DFT results

Task: estimate the r²SCAN result for a Zn atom (bonded to 4 O; 3.56 Å from the defect) at an O vacancy holding one H (charge -1; as H on metal; the missing O was bonded to 2 In and 2 Zn; nearest metals In at 1.4 Å, In at 2.3 Å, Zn at 2.4 Å, Zn at 3.1 Å and Zn at 3.1 Å) in amorphous In-Ga-Zn oxide (In:Ga:Zn = 2:1:3) (remark: such values missed their lab check; a learned potential made the glass; it may ionize in a larger cell; metals trap two of the electrons, and in HSE06 such forms are almost never as stable as charge +1; the sign means little, as η is near 1).
Answer: ⁶⁷Zn quadrupole coupling constant (C_Q) 21.1 MHz and EFG tensor asymmetry 0.90